Computed values

| compound | case | theory | remark | change in adsorption energy from the clean surface (positive if weaker) [eV] |
|---|---|---|---|---|
| BH₂* on Rh(111) at an acac precoverage of 1.9 nm⁻² | 1.57 nm² cell, acac: acetylacetonate | rev-vdW-DF2 | this method missed its lab check on clean surfaces; the clean surface's cell may differ in width | 0.06 |
| CH3CH(CH3)OH adsorbed on Ir(111) precovered with 1.9 (EtCp) per nm² | 1.61 nm² cell | rev-vdW-DF2 | this method missed its lab check on clean surfaces; the clean surface's cell may differ in width; it binds differently on the clean surface | 0.15 |
| Pt(CH2CHCH2)2 adsorbed on Si-terminated PtSi(011) (axes b < a < c) precovered with 3.8 N(CH3)2 per nm² | lateral cell area: 1.58 nm² | r2SCAN+rVV10//rev-vdW-DF2 | the same calculation in rev-vdW-DF2 missed its lab check on clean surfaces; it binds differently on the clean surface | 2.07 |
| EtCp adsorbed on Ni/Si-terminated NiSi(111) precovered with 1.3 (EtCp) per nm² | lateral cell area: 1.54 nm² | optB88-vdW//rev-vdW-DF2 | the same calculation in rev-vdW-DF2 missed its lab check on clean surfaces; the clean surface's cell may differ in width | 0.05 |
| Al(CH3)2 adsorbed on Al/Ni-terminated NiAl(110) precovered with 1.2 iPr-dad per nm² | 1.64 nm² cell, iPr-dad: 1,4-diisopropyl-1,4-diazabutadiene | RPBE//rev-vdW-DF2 | the same calculation in rev-vdW-DF2 missed its lab check on clean surfaces; the clean surface's cell may differ in width | 0.35 |
| SiH₃CH₃_ad on the CoSi(100) facet terminated by both Co and Si and already bearing Cl adatoms at an areal density of 8.5 nm⁻² | lateral cell area: 1.17 nm² | RPBE//rev-vdW-DF2 | the same calculation in rev-vdW-DF2 missed its lab check on clean surfaces; the surface itself rearranges; it may split as it lands; it binds differently on the clean surface | 0.67 |
| O adatom on the Mo(321) surface with an initial O areal density of 7.8 nm⁻² | lateral cell area: 1.67 nm² | r2SCAN+rVV10//rev-vdW-DF2 | the same calculation in rev-vdW-DF2 missed its lab check on clean surfaces; the layer rearranges into a higher form than its reference, and a lower one may exist; the clean surface's cell may differ in width | 0.41 |
| HCOOH* on Ru(101̄5) at an EtCp precoverage of 1.8 nm⁻² | lateral cell area: 1.69 nm² | RPBE//rev-vdW-DF2 | the same calculation in rev-vdW-DF2 missed its lab check on clean surfaces; an adsorbed state may be short-lived; the clean surface's cell may differ in width | 0.17 |
| NiCp(NO) adsorbed on Si-terminated NiSi2(111) precovered with 15.6 Ni per nm² | lateral cell area: 1.15 nm² | r2SCAN+rVV10//rev-vdW-DF2 | the same calculation in rev-vdW-DF2 missed its lab check on clean surfaces; it binds differently on the clean surface | -1.19 |
| AlH3(N(CH3)3) adsorbed on Al-terminated RuAl(100) precovered with 2.5 Me-amd per nm² | 1.61 nm² cell, Me-amd: N,N'-dimethylacetamidinate | r2SCAN+rVV10//rev-vdW-DF2 | the same calculation in rev-vdW-DF2 missed its lab check on clean surfaces; the clean surface's cell may differ in width | 0.55 |
| SiH2I adsorbed on Si-terminated Mo3Si(110) precovered with 3.7 N(CH3)2 per nm² | 1.35 nm² cell | optB88-vdW//rev-vdW-DF2 | the same calculation in rev-vdW-DF2 missed its lab check on clean surfaces; an adsorbed state may be short-lived; the search may have missed a lower arrangement of the layer | 0.19 |
| SiHI₂/Si-terminated TaSi₂(101̄2) with an Br precoverage of 7.9 nm⁻² | lateral cell area: 1.53 nm² | rev-vdW-DF2 | this method missed its lab check on clean surfaces; the surface itself rearranges; an adsorbed state may be short-lived; the layer has a lower arrangement that the search missed; may include a further rebuilding of the surface | 1.55 |